Computed values

When rhombohedral SnSb4 [No. 166] is calculated with r2SCAN+rVV10, the ΔE_f is 0.0 eV/atom. We ran DFT-PBEsol on tetragonal ScAgAu [No. 107] and found that its net magnetic moment μ is 0.0 μB per atom. When hexagonal SrAu2Al [No. 194] is calculated with r2SCAN+rVV10, the Al EFG V_zz is 2.96 10²¹ V/m², the aluminum quadrupole asymmetry parameter is 0.00 and the highest ²⁷Al NQR frequency is 3.15 MHz. When LaNiSn3 [I4mm] (no spin) is calculated with DFT-r2SCAN, the ΔE_f is -0.5 eV/atom. When rhombohedral Ni2CoTeO6 [No. 146] is calculated with r2SCAN+U, the volume is 11 Å^3/atom. When RbHTeO3 [P1] is calculated with DFT-r2SCAN, the density ρ is 3.89 g/cc, the formation energy ΔE_cp relative to the most competing phases is 36 meV/atom and the cohesive energy of the solid is 3.64 eV/atom. When SrAl6Si4 [R-3c] is calculated with DFT-PBEsol, the theoretical band gap E_g is 0.0 eV. When hexagonal KZnAs [No. 194] is calculated with r2SCAN+rVV10 with independent particles and HSE06's gap, where absorption reaches 1 per μm, the photon energy at which the absorption coefficient reaches 1 μm⁻¹ is 1.26 eV.